LAK ΔSCF on r²SCAN geometries gives a Zn atom (neighbours O at 1.97, 2.10, 2.12 and 2.14 Å; H at 1.65 Å; nearest metal Zn at 2.67 Å; 1.65 Å from the defect) at an O vacancy holding one H (charge -1; as H on metal; the missing O was bonded to 1 In and 3 Zn; nearest metals In at 1.6 Å, Zn at 2.0 Å, Zn at 2.0 Å, Zn at 2.2 Å and Zn at 3.1 Å) in a-In–Ga–Zn–O with cation ratio In:Ga:Zn = 2:1:3 (remark: not checked against measurements; a learned potential made the glass; it may ionize in a larger cell; metals trap two of the electrons, and in HSE06 such forms are almost never as stable as charge +1; without the cell's charged background, about 0.2 eV higher per unit of positive charge) a core-level Zn 2p binding-energy shift (relative to its element's mean in the defect-free film) of -0.18 eV. r²SCAN+rVV10 gives the reaction Al* + F* + Hacnac(g) → Al(acnac)* + HF(g) (acnac = 4-iminopent-2-en-2-olate) at the added Al atom (originally bonded to 5 F) on α-AlF3(01-12) with a single AlF3 ad-unit (1.92 nm² supercell) (remark: not checked against measurements; a state may be metastable) a reaction energy of the ligand's uptake of -0.50 eV. GGA-PBEsol gives the band of the C-C stretch of CH bonded to two C (mixed with the bend of CH bonded to two C; the 3rd highest in wavenumber of 4 such; one mode per cell) at the reacting site after the step O-H* + SiPh(OMe)3 → O-SiPh(OMe)2* + MeOH on amorphous SiO2 with 4.1 OH per nm² (1.5 nm² cell) (remark: such values missed their lab check in r2SCAN+rVV10; one small patch, and a learned potential made the glass; the product may have lower forms) a harmonic wavenumber of 1284 cm-1. r²SCAN predicts that the Cu–Ba complex (Cu_{i}–Ba_{Hf}) in monoclinic HfO2 [P21/c] (charge -1, atom: Cu with 4 O at 1.96 to 2.09 Å and 3 Hf at 2.50 to 2.80 Å, part of the defect) has a Bader charge of Cu (ground state) of 0.64 e. HSE gives the vacancy–Ti complex (V_{N}–Ti_{Si}) in beta-N4Si3 (3-fold Si-coordinated N site, mean distance 1.73 Å, total magnetic moment 0 μB for q = +3 and 1 μB for q = +2, metastable configuration for q = +3) (remark: one charge is never the lowest (negative U); such energies were too low in their lab check) a vertical emission energy if radiative (electron capture at charge +3) of 4.33 eV and a vertical photoionization energy (hole release from charge +3) of 1.43 eV. RPBE//rev-vdW-DF2 predicts that WCl6* dissociation into WCl5* and Cl* on the Si-terminated (112) surface of tetragonal WSi2 with 7.2 preadsorbed H atoms per nm² (supercell area of 1.24 nm²) (remark: the layer rearranges into a higher form than its reference, and a lower one may exist; any barrier to entering the layer is left out; no saddle, and the path may rise further; the top lies below the separated reactants or products) has an energy of the proposed path's top relative to the gas-phase reactant of -0.76 eV. transition-state theory on RPBE with r²SCAN+rVV10's prefactor gives a single Ni atom adsorbed on the Au(111) surface at a biaxial tensile strain of 1.5% (remark: not checked against measurements) a rate per path of hopping in the easiest direction (25 °C) of 3.6e+10 s⁻¹ and a rate per path of hopping in the easiest direction (100 °C) of 9.1e+10 s⁻¹. harmonic transition-state theory on optB88-vdW//rev-vdW-DF2 predicts that the reaction Sc(N(CH3)2)3* → Sc(N(CH3)2)2* + N(CH3)2* on Al/Sc-terminated Al3Sc(111) precovered with 6.9 CH3 per nm² (supercell area of 2.03 nm²) (remark: the same calculation in rev-vdW-DF2 missed its lab check on clean surfaces' barriers; getting through the layer probably has a higher barrier; may be too fast, as any rise to the separated fragments isn't counted) has a log10 of the forward rate constant in s⁻¹ (200 °C) of -0.1, a log10 of the forward rate constant in s⁻¹ (300 °C) of 1.7, a log10 of the forward rate constant in s⁻¹ (400 °C) of 2.9 and a log10 of the reaction probability per collision from the gas (300 °C, if the layer doesn't block it) of -3.4. r²SCAN on HSE06 geometries predicts that Sc on Zr's site next to Sc on Zr's site in monoclinic ZrO2 [P21/c] (charge -1, spin 1/2, about C1 symmetry, nucleus: O with 2 Zr at 2.04 to 2.13 Å and 1 Sc at 2.06 Å, 2.84 Å from the atom with the most spin) (remark: this charge is never the stable one; in a test radical the isotropic part was over 25% off the all-electron value) has an isotropic ¹⁷O hyperfine coupling a of -9.31 MHz and an axial ¹⁷O hyperfine coupling b (A∥ = a + 2b) of -8.32 MHz. r²SCAN predicts that ZnO (P63mc) at a doping level of 1.2×10²¹ cm⁻³ (2.78% substitution of Zn by V) (periodic charge-neutral doping, pristine r2SCAN lattice constants, SOC not included) (remark: not checked against measurements; one dopant per cell can't show mixed charge states) has a number of free electrons per dopant of 1. r²SCAN gives cleavage on the (111) plane of CoAl [Pm-3m] (cut between atomic planes 0.81 Å apart, with Al outermost on one side and Co on the other) (remark: not checked against measurements) a relaxed work of separation (both faces together, in the 1×1 cell) of 6.12 J/m². ωB97M-V//ωB97X-D3(BJ) gives the gas-phase protolysis NbCp(CO)4 + N2H4 → Nb(NH2NH)(CO)4 + CpH (remark: this method missed its lab check on transition metals' reaction enthalpies) a reaction enthalpy at 298 K of 143.3 kJ/mol, a Gibbs energy of reaction at 100 °C and 1 bar of 136.0 kJ/mol, a Gibbs energy of reaction at 200 °C and 1 bar of 134.0 kJ/mol, a Gibbs energy of reaction at 300 °C and 1 bar of 131.9 kJ/mol and a Gibbs energy of reaction at 400 °C and 1 bar of 129.8 kJ/mol.